Simulation summary

With r2SCAN+rVV10, we obtain for Be substituting for Pt in 1T-PtS2 in P-3m1 (1 in 9) a ΔE_sub of 1.04 eV.
With vdW-DF3-opt2, we obtain for Sb substituting for P (site 1 of 4) in Ga5AlP4As2 in Pm (1 in 8) (remark: doubtful: it includes the strain energy of another functional's geometry) a ΔE_sub of 0.92 eV.
With r2SCAN+D3(BJ), we obtain for Sn substituting for Sb in Au2Sb in P63/mmc (1 in 8) a ΔE_sub of -0.33 eV.
With GAM, we obtain for a Ge_{Ga} center in Zr6GaBi in No. 200 (1 out of 4) (remark: doubtful: it includes the strain energy of another functional's geometry) a ΔE_sub of 0.01 eV.
With HSE06, we obtain for a Cl_{O} center (next to 1 Bi and 2 Ga) in GaBiO4 in No. 65 (1 out of 16) (remark: doubtful: it includes the strain energy of another functional's geometry) a ΔE_sub of 1.54 eV.
Calculations on Ga substituting for In (4-fold site) in ScIn2S4 in Imma (1 in 8) with PBEsol yield a ΔE_sub of -0.09 eV.
With optPBE-vdW, we obtain for a Zn_{Ir} center (4-fold site) in Mg2Ir5CuB2 in No. 127 (1 out of 20) (remark: doubtful) a ΔE_sub of 0.83 eV.
Calculations on a Cd_{In} center in CaZnIn in No. 62 (1 out of 8) with HSE06 (remark: doubtful: it includes the strain energy of another functional's geometry) yield a ΔE_sub of 0.34 eV.
Calculations on a Mn_{V} center (site 4 of 5) in V12AuSi3 in No. 47 (1 out of 24) with PBEsol yield a ΔE_sub of -0.18 eV.
With HSE06, we obtain for a Mo_{Cr} center in NbCrPt6 in No. 123 (1 out of 4) (remark: doubtful: it includes the strain energy of another functional's geometry) a ΔE_sub of 1.29 eV.
Calculations on a Fe_{Mg} center in Ba2MgRuO6 in No. 225 (1 out of 4) with HSE06 (remark: not the ground state; doubtful: the run may have ended in a false, metastable or unconverged electronic or spin state) yield a ΔE_sub of -0.35 eV.
With PBEsol, we obtain for a Pb_{Li} center (site 2 of 3) in trilithium niobate in No. 13 (1 out of 12) a ΔE_sub of 5.95 eV.
With LDA, we obtain for a S_{Se} center (site 4 of 6) in BiSb3Se6 in No. 11 (1 out of 24) (remark: doubtful: it includes the strain energy of another functional's geometry) a ΔE_sub of -0.21 eV.
With HSE06, we obtain for a F_{N} center (next to 2 Nb and 3 Ta) in ordered Ta0.5Nb0.5N in No. 150 (1 out of 18) (remark: doubtful: it includes the strain energy of another functional's geometry) a ΔE_sub of 2.38 eV.
Calculations on Sn substituting for Al in Ga4AlAs5 in I-4 (1 in 4) with PBEsol (remark: doubtful) yield a ΔE_sub of 1.22 eV.
With PET-OMAD-S (machine-learned potential), we obtain for Pd substituting for Nb in 2H-NbS2 in P63/mmc (1 in 8) (remark: doubtful: it includes the strain energy of another functional's geometry) a ΔE_sub of 3.26 eV.
Calculations on Hf substituting for Ti (site 2 of 2) in Th2S3-type Ti2O3 in Pnma (1 in 16) with optB88-vdW (remark: doubtful: it includes the strain energy of another functional's geometry) yield a ΔE_sub of -0.33 eV.
Calculations on Ir substituting for Co (next to 4 Al and 4 Hf) in HfCo3Al2 in P-3m1 (1 in 18) with PET-OMat-S (machine-learned potential) yield a ΔE_sub of -0.64 eV.
With PBEsol, we obtain for an Ir_{Pt} center (site 1 of 3) in platinum monosulfide in No. 84 (1 out of 16) a ΔE_sub of 1.53 eV.
With r2SCAN, we obtain for an Au_{Ta} center in LiNbO3-type lithium metatantalate (1 out of 14) a ΔE_sub of 12.29 eV.
With r2SCAN, we obtain for Si substituting for Ga in Sc2Ag3Ga2 in C2/m (1 in 8) a ΔE_sub of 0.03 eV.
With PBEsol, we obtain for As substituting for Si in HfPdSi in Pnma (1 in 8) a ΔE_sub of 0.28 eV.
Calculations on a Ba_{K} center in KCdCO3F in No. 188 (1 out of 6) with LDA (remark: doubtful: it includes the strain energy of another functional's geometry) yield a ΔE_sub of -1.21 eV.
Calculations on Hf substituting for Sc (site 1 of 2) in Sc2TiO5 in Cmc21 (1 in 12) with r2SCAN+rVV10 yield a ΔE_sub of 0.71 eV.